Simulation summary

Calculations on Ga₂SeTe (GaSe structure) bilayer, AbbA BccB, layers ordered Se-Ga-Ga-Te then Te-Ga-Ga-Se going up (stacking written from the bottom layer up, anion sites capitalized) with HSE06-D3(BJ) on r2SCAN+rVV10 geometries (remark: not checked against measurements) yield an electrostatic potential offset between vacuum plateaus (top minus bottom) of -28.5 mV.
Calculations on an unsupported ultrathin film of rutile-phase GeO₂ (P42/mnm) consisting of 6 cation planes parallel to (110) (2×1 cell, bare faces, 2 lanthanum in place of germanium and 1 oxygen vacancy per 36 Å² cell, dopants in the first cation layer from the surface) with PBEsol on r2SCAN+rVV10 geometries (remark: the same calculation in r2SCAN+rVV10 missed its lab check) yield an energy of segregation from the slab's innermost layers (negative when energetically favourable) of -0.737 eV per La.
Calculations on the recoil ejection of Mo from the surface of ML MoS₂:F (F in place of S, 1.4 per nm²) (surface-normal outward recoil, Mo with 5 Mo-S / 1 Mo-F bonds to the surface, 1.58 Å below the topmost atom, lateral cell 1.40 nm², 0 K) with r2SCAN molecular dynamics (remark: not checked against measurements) yield an estimated outward kinetic energy Ek retained by the molybdenum atom after ejection by a recoil of 17.59 eV of 0.15 eV, an estimated outward kinetic energy Ek retained by the molybdenum atom after ejection by a recoil of 18.23 eV of 0.36 eV, an estimated outward kinetic energy Ek retained by the molybdenum atom after ejection by a recoil of 19.75 eV of 1.05 eV and an estimated outward kinetic energy Ek retained by the molybdenum atom after ejection by a recoil of 20.84 eV of 1.64 eV.
With r2SCAN with a full core hole, we obtain for an O atom (neighbours In at 2.06 Å (which has 6 O), In at 2.11 Å (5 O), In at 2.13 Å (7 O)) in indium gallium oxide (amorphous, 2 In per 1 Ga) (pristine, quenched model 3, 1 eV broadening, energies calibrated against the measured ZnO peak) (remark: such values missed their lab check; a learned potential made the glass) a photon energy at which the O K-edge absorption cross section first reaches 0.25 Mb of 531.18 eV, a centroid energy of the O K-edge absorption spectrum between 528 and 548 eV of 538.47 eV, an O K-edge XAS peak position (1st of 2 peaks) of 533.0 eV and an O K-edge photoabsorption peak location (no. 2 of 2) of 537.7 eV.
With optB88-vdW//rev-vdW-DF2, we obtain for Al-terminated D023-ZrAl₃(110) covered by a CH₃C adlayer (periodic surface cell of 1.47 square nanometres) (remark: not checked against measurements; the surface itself rearranges) a mean reaction energy per adsorbate for forming the adlayer from CH₄(g) and H₂(g), at 8.2 nm⁻² of 2.27 eV, a mean reaction energy per adsorbate for forming the adlayer from CH₄(g) and H₂(g), at 8.8 nm⁻² of 2.34 eV, a mean reaction energy per adsorbate for forming the adlayer from CH₄(g) and H₂(g), at 9.5 nm⁻² of 2.41 eV and a mean reaction energy per adsorbate for forming the adlayer from CH₄(g) and H₂(g), at 10.2 nm⁻² of 2.50 eV.
With r2SCAN on PBEsol geometries, we obtain for random substitution of molybdenum by antimony in cubic molybdenum in Im3̄m, cubic (N_defects/N_sites = 3.0/100) a g(EF), electronic density of states per atom at the Fermi level of 0.52 states/(eV atom).
With DFT-r2SCAN, we obtain for an O atom (bonded to 4 In; 2.38 Å from the defect) at an O vacancy holding one H (charge +1; as H on metal; the missing O was bonded to 3 In; nearest metals In at 1.9 Å, In at 2.1 Å, In at 2.3 Å, In at 3.1 Å and Ga at 3.3 Å) in amorphous phase of In-Ga-Zn-O with 2:1:1 cation stoichiometry (remark: not checked against measurements; a learned potential made the glass; without the cell's charged background, about 0.2 eV higher per unit of positive charge; with the core hole its sign may differ) an initial-state O 1s core-level shift (CLS) from the mean O binding energy in the defect-free film of 0.38 eV and an initial-state O 1s core-level binding energy shift relative to the same atom in the defect-free structure of 0.69 eV.
Calculations on the reaction Zn(C2H5)2* → Zn(C2H5)* + C2H5* on Ru(0001) precovered with 11.8 F per nm² (1.02 nm² cell) with rev-vdW-DF2 (remark: this method missed its lab check on clean surfaces' barriers; only an estimate, as no saddle converged; a reactant or product has no intact minimum; the clean surface's value is doubtful; it binds differently on the clean surface) yield a transition-state destabilization relative to the clean surface, both energies referenced to the gas (positive = less stable) of -0.65 eV.
With DFT-PBEsol, we obtain for the [11̄00]-oriented open step edge on the (0001) face of hexagonal cobalt in P6₃/mmc, hexagonal (no reconstruction, monolayer-high) (remark: the same calculation in r2SCAN+rVV10 missed its lab check) a step energy per length relative to the close-packed steps (A and B alternating) of 1.10 and a step formation energy β per unit length extrapolated to infinite terrace width from 2.5–6.1 Å wide terraces of 212.8 meV/Å.
With LAK on r2SCAN geometries, we obtain for MgZnO2 (Pmc21) with Ce on 6.25% of the Mg sites (1.3×10²¹ cm⁻³) (ordered alloy, periodic array of neutral dopants, at the undoped r2SCAN lattice, no spin-orbit coupling) (remark: not checked against measurements; one dopant per cell can't show mixed charge states) a n/ND of 1.
Calculations on a 3-atom Mg cluster on the bare TaC(100) surface (most stable isomer lying flat on the surface) with r2SCAN+rVV10 yield a shortest Mg-Mg distance in the cluster of 3.03 Å, a shortest adsorbate–C(surface) distance of 2.18 Å, a cluster-projected net spin moment, Hirshfeld scheme of 0.0 μB and an adhesion energy of the cluster to the support, without cluster relaxation energy (positive = attractive) of 5.17 eV.
Calculations on the dissociation of adsorbed HI into adsorbed H and I on the Si-terminated (112) surface of tetragonal WSi₂ at an initial chlorine coverage of 4.8 atoms/nm² (periodic surface cell of 1.24 square nanometres) with optB88-vdW//rev-vdW-DF2 (remark: the same calculation in rev-vdW-DF2 missed its lab check on clean surfaces' barriers; the surface itself rearranges; the layer rearranges into a higher form than its reference, and a lower one may exist) yield a reverse activation barrier from the separately adsorbed products of 1.35 eV.
Calculations on hafnium diffusion via vacancies in cubic OsAl in Pm3̄m, cubic (substitutional on the Al site, paired with an Al vacancy, chemical potentials limited by the elemental phases or spontaneous vacancy formation, competing compounds neglected) with PBEsol on r2SCAN geometries (remark: the same calculation in r2SCAN missed its lab check; diffusion in real samples may be far faster) yield a Q with thermal equilibrium vacancies (Os-rich limit) of 6.40 eV and a Q with thermal equilibrium vacancies (Al-rich limit) of 7.11 eV.
Calculations on the sulfur-zirconium pair (S_O–Zr_Si) in alpha-quartz silica in P3₂21, trigonal (charge -1, spin 1/2, about C1 symmetry, nucleus: O with 1 Si at 1.58 Å and 1 Zr at 1.99 Å, 1.99 Å from the atom with the most spin) with DFT-HSE06 yield an isotropic ¹⁷O HFCC of 2.41 MHz, an anisotropic part b of the ¹⁷O hyperfine interaction (A∥ = a_iso + 2b) of -3.51 MHz, a ¹⁷O NQCC of -2.45 MHz, an asymmetry parameter of the electric-field-gradient (EFG) tensor of 0.51, a ∫(ρ↑ − ρ↓) dV over the atom's Voronoi cell of 0.048 electrons and a l = 1 component of the spin population in the atom's PAW sphere of 0.007 electrons.
With DFT-r2SCAN, we obtain for the carbon-hydrogen pair (C_O–Hᵢ) in β-gallium oxide in C2/m, monoclinic (O site with Ga coordination number 3 and average bond distance 1.91 Å, supercell moment 1 μB for charge +2, 0 μB for charge +1, metastable atomic arrangement for charge +1) (remark: it has rearranged away from the named sites; one charge is never the lowest (negative U); such energies were too low in their lab check) a classical (Franck-Condon) emission energy for radiative electron capture at charge +2 of 0.10 eV.
With DFT-r2SCAN, we obtain for hexagonal niobium disilicide in P6₂22, hexagonal (C40-type, [0001] tensile loading, transverse and shear stresses relaxed) a σ_true at 15% tensile strain of 34.7 GPa.